Computed values

| Crystal | System | Functional | Remark | Result |
|---|---|---|---|---|
| elementary step CH2NH2* → CHNH2* + H* on the Al/Cu-terminated η2-CuAl(001) surface, with cell axes ordered b < c < a | - | harmonic transition-state theory on RPBE//rev-vdW-DF2 | a much lower path may exist | log10 kf(200 °C) in s⁻¹ -2.3; log10 kf(300 °C) in s⁻¹ 0.6; log10 kf(400 °C) in s⁻¹ 2.6; lg(k_rev/s⁻¹) at 300 °C, site-normalised, unit coverages 7.5 |
| amorphous InZnO_x (In/Zn = 2/1) | O atom (bonded to 4 In at 2.07 to 2.25 Å), defect-free quenched configuration #4 | LAK on r²SCAN geometries | such values missed their lab check; a learned potential made the glass | ¹⁷O NMR quadrupolar coupling parameter C_Q 0.51 MHz |